Simulation summary

We ran scalar-relativistic r2SCAN on an isolated neutral Mg–Si atom pair (lowest electronic state found, the interaction energy over the bare nuclei's repulsion) (remark: not checked against measurements) and found that its V(r)/[Z₁Z₂e²/(4πε₀r)] at a separation of 0.35 Å is 0.161, its V(r)/[Z₁Z₂e²/(4πε₀r)] at a separation of 0.4 Å is 0.134, its V(r)/[Z₁Z₂e²/(4πε₀r)] at a separation of 0.45 Å is 0.115, its V(r)/[Z₁Z₂e²/(4πε₀r)] at a separation of 0.5 Å is 0.101, its V(r)/[Z₁Z₂e²/(4πε₀r)] at a separation of 0.6 Å is 0.0715 and its V(r)/[Z₁Z₂e²/(4πε₀r)] at a separation of 0.7 Å is 0.0489.
When orthorhombic BaRu2Ge2 in Fddd (r2SCAN structure, axes a < b < c) is calculated with HSE06 + Boltzmann transport with a constant mean free path (remark: the same calculation in r2SCAN missed its lab check; the mean Hall coefficient's sign depends on the scattering that is assumed; so anisotropic that a polycrystal's value can lie far from the mean), the low-field ordinary Hall constant at 295 K for a field applied along the a direction (positive if hole-like) is 91.8 ×10⁻¹⁰ m³/C, the ordinary Hall effect (OHE) coefficient in a weak b-axis magnetic field at 295 K (negative for electrons) is 26.9 ×10⁻¹⁰ m³/C, the low-field ordinary Hall coefficient R_H at 295 K for B ∥ c is -37.2 ×10⁻¹⁰ m³/C and the orientation-averaged normal Hall coefficient at 295 K (low field, negative for n-type conduction) is 27.2 ×10⁻¹⁰ m³/C.
We ran RPBE on S at the coincidence interface of Mo(110) with bcc Ta(110) (one solute atom per 0.63 nm², matched at 9:8 surface cells, rotated by 19.5°, Ta strained by 1.1% and 1.1%) (remark: the same calculation in r2SCAN missed its lab check; an idealized interface, with no sites tried inside the Ta; an atom of the conductor has entered the other material) and found that its Δ(2γ_int) per solute atom in the Rice-Wang model, solute on the Mo fracture surface (negative = embrittling) is -3.15 eV.
We ran HSE06 on wurtzite ZnO:Ge with 4.17% cation-site substitution and 4.17% of cation sites vacant for charge compensation (stress-free, one quasi-random Zn44Ge2O48 cell) (remark: not checked against measurements) and found that its piezoelectrically stiffened longitudinal sound velocity along the c axis is 6.13 km/s.